First-principles data

- amorphous Si36O75H6 cell representing SiO2 with one OH per six silicon atoms, reaction Si-OH + HCl → Si-Cl + H2O of one molecule with one Si-OH bond, at one 1.62 Å bond picked as typical, with the attacked Si bonded to 4 O, and the leaving O to 1 H and 1 Si at an angle of 122° to the bond, at the transition state: r²SCAN+rVV10 (remark: the glass is a bond-switching model; leaves out any barrier to the bond's final parting) imaginary frequency ωi of the unstable mode in an otherwise rigid glass 51 cm⁻¹, leaving-group distance d(Si–O_lg) at the attacked Si 1.76 Å, distance from the molecule-derived Cl to the attacked Si site 2.57 Å, d(Cl_molecule–H_transferred) 2.06 Å, interatomic distance between the departing O and the migrating H 1.01 Å
- Si40O40N18C10H14 model of amorphous SiOCN with 11 at.% hydrogen, reaction Si-O + NH3 → Si-NH2 + H-O of one molecule with one Si-O bond, at one 1.68 Å bond picked for a low transition state, with the attacked Si bonded to 2 O, 1 N and 1 C, and the leaving O to 2 Si at an angle of 153° to the bond, at the transition state: r²SCAN+rVV10 (remark: the glass is a bond-switching model; the highest of 2 saddles) imaginary frequency ωi of the unstable mode in an otherwise rigid glass 86 cm⁻¹, leaving-group distance d(Si–O_lg) at the attacked Si 2.41 Å, distance from the molecule-derived N to the attacked Si site 1.88 Å, d(N_molecule–H_transferred) 1.03 Å, interatomic distance between the departing O and the migrating H 2.38 Å
- hydrogenated amorphous silicon carbide (SiC:H) with 42% H (modelled as Si40C44H60), reaction Si-Si + H2O → Si-OH + H-Si of one molecule with one Si-Si bond, at one 2.31 Å bond picked as typical, with the attacked Si bonded to 1 H, 2 C and 1 Si, and the leaving Si to 2 C and 2 Si at angles of 103°, 113° and 114° to the bond, at the transition state: r²SCAN+rVV10 (remark: the glass is a bond-switching model; other bonds change too) imaginary frequency ωi of the unstable mode in an otherwise rigid glass 1162 cm⁻¹, distance between the attacked and leaving Si atoms 2.61 Å, distance from the molecule-derived O to the attacked Si site 1.93 Å, d(O_molecule–H_transferred) 1.36 Å, interatomic distance between the departing Si and the migrating H 1.78 Å
- hydrogenated amorphous silicon carbonitride (SiCN:H) with 39% H (modelled as Si36N22C28H54), reaction Si-N + H2 → Si-H + H-N of one molecule with one Si-N bond, at one 1.78 Å bond picked as typical, with the attacked Si bonded to 3 N and 1 C, and the leaving N to 3 Si at angles of 120° and 125° to the bond, at the transition state: r²SCAN+rVV10 (remark: the glass is a bond-switching model; other bonds change too; the highest of 3 saddles; a higher saddle may lie on the way) imaginary frequency ωi of the unstable mode in an otherwise rigid glass 949 cm⁻¹, leaving-group distance d(Si–N_lg) at the attacked Si 1.84 Å, internuclear distance r between the target silicon and the molecule's hydrogen atom that attacks it 2.81 Å, interatomic distance between the reacting molecule's attacking H and the migrating H 1.06 Å, interatomic distance between the departing N and the migrating H 1.26 Å